Q: What does r2SCAN give for Ca3IrO5 (C2/c)?
A: The calculated density is 5.69 g/cm3, the E_hull (compound itself excluded from the hull) is 73 meV per atom and the atomization energy per atom is 5.49 eV/atom.

Q: What does r2SCAN give for Sc6V6C2NH (No. 46)?
A: The calculated density is 4.08 g/cm3, the E_hull (compound itself excluded from the hull) is 365 meV per atom, the atomization energy per atom is 4.86 eV/atom and the electronic density of states at the Fermi level N(EF) is 0.39 per eV per atom.

Q: What does r2SCAN give for NaLi5Ba3Fe3Al3As8P (No. 59)?
A: The calculated density is 4.50 g/cm3, the atomization energy per atom is 3.58 eV/atom and the electronic density of states at the Fermi level N(EF) is 0.024 per eV per atom.

Task: estimate the r2SCAN result for Fe2(P2O7)Cl2 (No. 5).
Answer: calculated density 2.58 g/cm3, E_hull (compound itself excluded from the hull) 17 meV per atom and atomization energy per atom 4.88 eV/atom